Simulation summary

* In5BN4P2 (P3m1, trigonal), Ge dopant on an In site (site 1 of 5), sublattice concentration 1/15: LDA (remark: doubtful: it includes the strain energy of another functional's geometry) ΔE_sub 0.4 eV
* ordered PbTe0.5S0.5 (R-3m, rhombohedral): GGA-PBEsol formation energy per atom -0.4 eV atom⁻¹
* Ba3Si4 (P42/mnm), Cs substituting for Ba (site 2 of 3), 1 in 12: GGA-PBEsol (remark: doubtful) M_tot per cell 0.448 μB, largest on-site spin moment 0.022 μB
* ordered Sn0.5Ge0.25Si0.25 (P3m1, trigonal), neutral Si vacancy (next to 1 Ge and 3 Sn), supercell size: 32 atoms, reference: pure elements: PET-OMat-S (machine-learned potential) energy of formation 1.2 eV
* TaNbO5 (C2/m, monoclinic): SevenNet-l3i5 (machine-learned potential) formation energy per atom -2.7 eV atom⁻¹
* rock-salt ScS (Fm-3m), (110) surface, 14.6 Å film: GGA-PBE density of states within about 0.2 eV of the Fermi energy 0.581 states/eV per atom
* TaTi3Si4 (Pmmm, orthorhombic): r²SCAN density of states within about 0.4 eV of the Fermi energy 0.535 states/eV per atom
* Ga3PAsSb(100) (Imm2, orthorhombic), d_slab = 8.2 Å: GGA-PBE mean NN distance 2.460 Å, distance between the top and bottom atomic planes of the slab 6.771 Å, smallest interatomic separation 2.359 Å
* ordered Ge0.5Si2.5C (R3m, rhombohedral): GGA-PBEsol density of states within about 0.2 eV of the Fermi energy 0.240 states/eV per atom
* Sc5GaN6 (P-3m1, trigonal), neutral F at an interstitial site, supercell size: 48 atoms, reference: pure elements: SevenNet-l3i5 (machine-learned potential) energy of formation -1.0 eV
* AgSe(110) (F-43m, cubic), d_slab = 6.3 Å: GGA-PBE mean NN distance 2.530 Å, distance between the top and bottom atomic planes of the slab 4.577 Å, smallest interatomic separation 2.510 Å
* nickeline (nickel monoarsenide), (11-20) surface, d_slab = 3.6 Å: r²SCAN computed band gap 0.0 eV; vs measured: bulk NiAs (niccolite, P63/mmc): band gap = 0 eV (metallic, no gap)